RPBE on rescaled rev-vdW-DF2 geometries predicts that a single niobium atom substituted into the titanium lattice 4.5 Å beneath the (0001) face (remark: the same calculation in rev-vdW-DF2 missed its lab check on pure metals; magnetic, but relaxed without spin) has a substitution energy (Nb taken from solid Nb, Ti returned to solid Ti) of 0.31 eV.